First-principles data

| formula | space group | functional | result |
|---|---|---|---|
| NiCoGeO4 | P4122 | r2SCAN+U | m*_DOS (electrons) 0.37 m₀; effective density of states in the conduction band at 300 K 5.6e+18 cm^-3; spacing of the two lowest conduction bands in the spin channel of the CBM 0.75 eV; hole effective mass 2.9 m₀; effective hole mass for density of states calculations 2.8 m₀; effective DOS Nv (T = 300 K) 1.2e+20 cm^-3 |
| TiSi2O6 | C2/c | r2SCAN | m*_DOS (electrons) 16 m₀; effective density of states in the conduction band at 300 K 1.6e+21 cm^-3; energy distance from the lowest conduction band to the next 0.05 eV; hole effective mass 2.7 m₀; effective hole mass for density of states calculations 5.8 m₀; effective DOS Nv (T = 300 K) 3.5e+20 cm^-3 |
| Rb2BaO2 | P21/c | r2SCAN+rVV10 | m*_DOS (electrons) 0.44 m₀; effective density of states in the conduction band at 300 K 7.2e+18 cm^-3; energy distance from the lowest conduction band to the next 0.97 eV; hole effective mass 13 m₀; effective hole mass for density of states calculations 12 m₀; effective DOS Nv (T = 300 K) 1e+21 cm^-3 |
| Cs6HF5 | C2/m | r2SCAN+rVV10 | m*_DOS (electrons) 1.4 m₀; effective density of states in the conduction band at 300 K 4.2e+19 cm^-3; energy distance from the lowest conduction band to the next 0.38 eV; hole effective mass 15 m₀; effective hole mass for density of states calculations 17 m₀; effective DOS Nv (T = 300 K) 1.7e+21 cm^-3 |
| KTlOsF6 | C2 | r2SCAN | m*_DOS (electrons) 10 m₀; effective density of states in the conduction band at 300 K 8.2e+20 cm^-3; spacing of the two lowest conduction bands in the spin channel of the CBM 0.00 eV; energy separation to the opposite-spin conduction band minimum 1.76 eV; hole effective mass 32 m₀; effective hole mass for density of states calculations 10 m₀ |
| Ca3Co4O9 | P1 | r2SCAN+U | m*_DOS (electrons) 7.6 m₀; effective density of states in the conduction band at 300 K 5.3e+20 cm^-3; spacing of the two lowest conduction bands in the spin channel of the CBM 0.01 eV; energy separation to the opposite-spin conduction band minimum 0.07 eV; hole effective mass 25 m₀; effective hole mass for density of states calculations 11 m₀ |
| Bi3MnO7 | Pm | r2SCAN+U | m*_DOS (electrons) 1.4 m₀; effective density of states in the conduction band at 300 K 4e+19 cm^-3; spacing of the two lowest conduction bands in the spin channel of the CBM 0.37 eV; hole effective mass 12 m₀; effective hole mass for density of states calculations 12 m₀; effective DOS Nv (T = 300 K) 1e+21 cm^-3 |
| RbTlCO3 | C2/m | r2SCAN | m*_DOS (electrons) 2.9 m₀; effective density of states in the conduction band at 300 K 1.3e+20 cm^-3; energy distance from the lowest conduction band to the next 1.07 eV; hole effective mass 3.1 m₀; effective hole mass for density of states calculations 8.3 m₀; effective DOS Nv (T = 300 K) 6e+20 cm^-3 |
| CaMnO3 | R-3 | r2SCAN+U | m*_DOS (electrons) 15 m₀; effective density of states in the conduction band at 300 K 1.5e+21 cm^-3; spacing of the two lowest conduction bands in the spin channel of the CBM 0.08 eV; hole effective mass 5.4 m₀; effective hole mass for density of states calculations 11 m₀; effective DOS Nv (T = 300 K) 9.7e+20 cm^-3 |
| Cs2CeSnSe4 | P2/m | r2SCAN+rVV10 | m*_DOS (electrons) 20 m₀; effective density of states in the conduction band at 300 K 2.3e+21 cm^-3; energy distance from the lowest conduction band to the next 0.00 eV; hole effective mass 1.1 m₀; effective hole mass for density of states calculations 2.1 m₀; effective DOS Nv (T = 300 K) 7.5e+19 cm^-3 |
| CsNaNpBr6 | P-31c | r2SCAN+rVV10 | m*_DOS (electrons) 12 m₀; effective density of states in the conduction band at 300 K 1e+21 cm^-3; spacing of the two lowest conduction bands in the spin channel of the CBM 0.00 eV; energy separation to the opposite-spin conduction band minimum 0.60 eV; hole effective mass 48 m₀; effective hole mass for density of states calculations 16 m₀ |
| LiZrIrGe | F-43m | r2SCAN | m*_DOS (electrons) 1.8 m₀; effective density of states in the conduction band at 300 K 5.8e+19 cm^-3; energy distance from the lowest conduction band to the next 0.17 eV; hole effective mass 0.73 m₀; effective hole mass for density of states calculations 3.0 m₀; effective DOS Nv (T = 300 K) 1.3e+20 cm^-3 |
| CaBeNbN3 | P21/m | r2SCAN | m*_DOS (electrons) 1.2 m₀; effective density of states in the conduction band at 300 K 3.3e+19 cm^-3; energy distance from the lowest conduction band to the next 0.38 eV; hole effective mass 0.60 m₀; effective hole mass for density of states calculations 2.2 m₀; effective DOS Nv (T = 300 K) 8.2e+19 cm^-3 |
| Na2In2ZrS6 | C2/m | r2SCAN | m*_DOS (electrons) 2.7 m₀; effective density of states in the conduction band at 300 K 1.1e+20 cm^-3; energy distance from the lowest conduction band to the next 0.90 eV; hole effective mass 1.3 m₀; effective hole mass for density of states calculations 3.7 m₀; effective DOS Nv (T = 300 K) 1.8e+20 cm^-3 |
| Nb2O(PO4)2 | Cmce | r2SCAN | m*_DOS (electrons) 5.7 m₀; effective density of states in the conduction band at 300 K 3.4e+20 cm^-3; spacing of the two lowest conduction bands in the spin channel of the CBM 0.00 eV; hole effective mass 5.9 m₀; effective hole mass for density of states calculations 9.0 m₀; effective DOS Nv (T = 300 K) 6.7e+20 cm^-3 |
| CuMg3O4 | Pm-3m | HSE06 | m*_DOS (electrons) 1.3 m₀; effective density of states in the conduction band at 300 K 3.8e+19 cm^-3; hole effective mass 0.76 m₀; effective hole mass for density of states calculations 1.9 m₀; effective DOS Nv (T = 300 K) 6.5e+19 cm^-3 |
| ZnCoTeO6 | P-31c | r2SCAN+U | m*_DOS (electrons) 7.1 m₀; effective density of states in the conduction band at 300 K 4.8e+20 cm^-3; spacing of the two lowest conduction bands in the spin channel of the CBM 0.00 eV; hole effective mass 6.0 m₀; effective hole mass for density of states calculations 12 m₀; effective DOS Nv (T = 300 K) 1.1e+21 cm^-3 |
| Li2YInS4 | P2/m | r2SCAN | m*_DOS (electrons) 0.59 m₀; effective density of states in the conduction band at 300 K 1.1e+19 cm^-3; energy distance from the lowest conduction band to the next 1.56 eV; hole effective mass 1.0 m₀; effective hole mass for density of states calculations 2.2 m₀; effective DOS Nv (T = 300 K) 8.4e+19 cm^-3 |
| Hf7SiO16 | P-1 | r2SCAN | m*_DOS (electrons) 5.2 m₀; effective density of states in the conduction band at 300 K 3e+20 cm^-3; energy distance from the lowest conduction band to the next 0.03 eV; hole effective mass 4.5 m₀; effective hole mass for density of states calculations 7.4 m₀; effective DOS Nv (T = 300 K) 5e+20 cm^-3 |
| RbTl2ScF6 | P21/c | r2SCAN | m*_DOS (electrons) 0.67 m₀; effective density of states in the conduction band at 300 K 1.4e+19 cm^-3; energy distance from the lowest conduction band to the next 0.00 eV; hole effective mass 12 m₀; effective hole mass for density of states calculations 12 m₀; effective DOS Nv (T = 300 K) 1.1e+21 cm^-3 |
| C2HAg2ClN2S2 | P21/c | r2SCAN+rVV10 | m*_DOS (electrons) 8.5 m₀; effective density of states in the conduction band at 300 K 6.2e+20 cm^-3; energy distance from the lowest conduction band to the next 0.00 eV; hole effective mass 3.1 m₀; effective hole mass for density of states calculations 3.3 m₀; effective DOS Nv (T = 300 K) 1.5e+20 cm^-3 |
| C5H11KO8S | P21 | r2SCAN+rVV10 | m*_DOS (electrons) 1.1 m₀; effective density of states in the conduction band at 300 K 3.1e+19 cm^-3; energy distance from the lowest conduction band to the next 0.42 eV; hole effective mass 13 m₀; effective hole mass for density of states calculations 11 m₀; effective DOS Nv (T = 300 K) 9.1e+20 cm^-3 |
| pyrochlore Pr2Sn2O7 | - | r2SCAN | m*_DOS (electrons) 0.34 m₀; effective density of states in the conduction band at 300 K 5e+18 cm^-3; energy distance from the lowest conduction band to the next 1.54 eV; hole effective mass 2.0 m₀; effective hole mass for density of states calculations 4.5 m₀; effective DOS Nv (T = 300 K) 2.4e+20 cm^-3 |
| Rb4GeTcS6 | P1 | r2SCAN+rVV10 | m*_DOS (electrons) 5.8 m₀; effective density of states in the conduction band at 300 K 3.5e+20 cm^-3; spacing of the two lowest conduction bands in the spin channel of the CBM 0.00 eV; hole effective mass 32 m₀; effective hole mass for density of states calculations 12 m₀; effective DOS Nv (T = 300 K) 1.1e+21 cm^-3 |